Formula & System & Functional & Result \\
\hline
intermediate in the aqueous oxidation of the Ge-H bond of Ge(OH)3-H by H2O2 & 3 further explicit waters, etchant at 1 mol/L, multistep oxidation; at this point: adduct & ωB97M-V/SMD//B3LYP-D4 & Wiberg bond index (WBI) for the Ge-H bond to the departing group 0.85; partial charge on the central Ge from IAO population analysis 1.45 e; q$_{IAO}$(leaving H) -0.14 e \\
intermediate in the aqueous cleavage of the Ge-H bond of Ge(GeH3)(OH)2-H (a cluster model of germanium) by HF & 3 further explicit waters, etchant at 1 mol/L, associative path; at this point: adduct & ωB97M-V/SMD//B3LYP-D4 & Wiberg bond index (WBI) for the Ge-H bond to the departing group 0.90; partial charge on the central Ge from IAO population analysis 1.04 e; q$_{IAO}$(leaving H) -0.12 e; WBI of the newly formed Ge–F bond 0.30 \\